r2SCAN on HSE06 geometries run on monoclinic ZrO2 (space group P21/c), Ta on Zr's site next to interstitial H, charge +1, spin 1/2, about C1 symmetry, nucleus: Zr with 7 O at 2.05 to 2.25 Å, 3.4 Å from the atom with the most spin (remark: hardly checked against measurements for such a metal; this charge is never the stable one; the isotropic part is numerically unsure by about 3 MHz; the isotropic part lacks core polarization; in a test radical the isotropic part was over 25% off the all-electron value) finished: isotropic component of the ⁹¹Zr hyperfine tensor = -9.93 MHz
PBEsol on HSE06 geometries run on HZO (HfZrO4) (space group No. 7), Sr-Ti pair (Sr(Hf)–Ti(Hf)), polar orthorhombic phase, Hf and Zr in alternate (001) planes, charge -1, spin 1/2, about C1 symmetry, nucleus: Zr with 7 O at 2.02 to 2.40 Å, 2.1 Å from the atom with the most spin (remark: this charge is never the stable one; the isotropic part is numerically unsure by about 3 MHz; the isotropic part lacks core polarization) finished: isotropic component of the ⁹¹Zr hyperfine tensor = 9.29 MHz
HSE06 run on zirconium silicate (ZrSiO4) (space group No. 141), vacancy-H pair (V(O)–H(i)), charge -2, spin 1/2, about C1 symmetry, nucleus: Zr with 1 H at 2.02 Å and 7 O at 2.11 to 2.33 Å, 3.15 Å from the atom with the most spin (remark: hardly checked against measurements for such a metal; much of the isotropic part may be the PAW potential's error; the isotropic part is numerically unsure by about 3 MHz; the orbital term is left out, and may be large; the isotropic part lacks core polarization) finished: isotropic component of the ⁹¹Zr hyperfine tensor = -12.9 MHz